Calculated properties

formula & symmetry & functional & volume [A^3/atom] \\
\hline
tetragonal La$_2$NiCu$_3$Si$_4$ & P$\bar{4}$m2 & r2SCAN & 16.8 \\
CsPaN2 & R-3m & r2SCAN & 20.1 \\